Simulation summary

scheelite hafnium germanate, neutral Hf-on-Ge antisite, 24-atom host supercell, chemical potentials taken from the elemental phases / DFT-PBEsol (remark: doubtful: it includes the strain energy of another functional's geometry) / E_f -5.2 eV
face-centered cubic copper, neutral single vacancy, 27-atom host supercell, chemical potentials taken from the elemental phases / GFN1-xTB (tight binding) / E_f 0.3 eV [lab value: Cu (Fm-3m): vacancy formation energy 1.28 eV (monovacancy)]
AlCdInO4 [Cm], neutral Al-on-In antisite, 28-atom supercell, -1.6% in-plane biaxial strain, (11-20)-oriented in the ordered crystal's frame, pure-element reservoirs / PBEsol+D3(BJ) (remark: doubtful: it includes the strain energy of another functional's geometry) / E_f -2.9 eV
RuAl2 [I4/mmm], neutral Al-on-Ru antisite, 27-atom cell, Al-rich / DFT-r2SCAN (remark: doubtful: it includes the strain energy of another functional's geometry) / E_f 0.5 eV
ordered Hf0.6Zr0.4S0.6Se1.4 [P3m1], neutral Se-on-S antisite (site 3 of 3), 45-atom host supercell, chemical potentials taken from the elemental phases / DFT-r2SCAN (remark: doubtful: it includes the strain energy of another functional's geometry) / E_f 0.4 eV
AsIn4NP2 [R3m], neutral In vacancy defect (next to 1 N), 32-atom host supercell, chemical potentials taken from the elemental phases / DFT-PBEsol (remark: doubtful: it includes the strain energy of another functional's geometry) / E_f 4.2 eV
Ba2O6SnZr [P4/mmm], neutral H interstitial, 30-atom host supercell, chemical potentials taken from the elemental phases / SevenNet-0 (machine-learned potential) / E_f 0.8 eV
Pb2SSe [R-3m], neutral Se-on-S antisite, 28-atom cell, from the pure elements / DFT-PBEsol (remark: doubtful) / E_f 0.1 eV